## GaAl2P2As (Imm2)
DFT-LDA results
formation energy: -0.5 eV/atom

## CdKNaS2Se2Si (No. 1)
r2SCAN meta-GGA results
directional harmonic mean hole mass ⟨1/m_h*⟩⁻¹: 0.943 mₑ